| crystal | system | functional | remark | forward activation energy from the local minimum immediately preceding the transition state [eV] | reverse barrier height measured from the first local minimum past the saddle point [eV] |
|---|---|---|---|---|---|
| surface reaction Al(CH<sub>2</sub>CHCH<sub>2</sub>)(C<sub>2</sub>H<sub>5</sub>)(ads) → Al(CH<sub>2</sub>CHCH<sub>2</sub>)(ads) + C<sub>2</sub>H<sub>5</sub>(ads) on NiAl(100) | - | non-spin-polarized r2SCAN+rVV10//rev-vdW-DF2 | the same calculation in rev-vdW-DF2 missed its lab check; these minima needn't be the lowest | 0.130 | 0.918 |
| reaction SiH3N(C(CH3)(NCH3))(CH3)* → Me-amd* + SiH3* on NiSi(010) | Me-amd: N,N'-dimethylacetamidinate | non-spin-polarized r2SCAN+rVV10//rev-vdW-DF2 | the same calculation in rev-vdW-DF2 missed its lab check; these minima needn't be the lowest | 0.205 | 1.198 |